- Zn2(HPO3)2·5H2O [No. 2]: r²SCAN + spin-orbit coupling valence spin splitting 0.00 meV, valence spin splitting coefficient α 0.00 eV Å, conduction spin splitting 0.00 meV, conduction spin splitting coefficient α 0.00 eV Å
- CdCeNP [No. 166]: r²SCAN + spin-orbit coupling valence spin splitting 0.00 meV, valence spin splitting coefficient α 0.00 eV Å, conduction spin splitting 0.00 meV, conduction spin splitting coefficient α 0.00 eV Å
- Ba5Ir2O9 [No. 150]: r²SCAN + spin-orbit coupling valence spin splitting 5 meV, valence spin splitting coefficient α 0.05 eV Å, conduction spin splitting 3 meV
- Tl5AcS4 [C2/m]: r²SCAN + spin-orbit coupling valence spin splitting 0.00 meV, valence spin splitting coefficient α 0.00 eV Å, conduction spin splitting 0.00 meV, conduction spin splitting coefficient α 0.00 eV Å